DFT results

Within r²SCAN+rVV10, a free-standing (111) film of 5 cation layers cut from cubic (Fm-3m) ZrO2 (at +3% biaxial strain, bare, held to its symmetry) (remark: not checked against measurements) is found to have an in-plane normal stress of the equally strained bulk along the 7.40 Å lattice vector (positive in tension) of 8.56 GPa, a yy component of the bulk stress tensor at equal strain (x along the 7.40 Å cell vector, z along the film normal, positive for tension) of 8.57 GPa and a magnitude of σxy in the identically strained bulk (x along the 7.40 Å cell edge, y in-plane) of 0.01 GPa.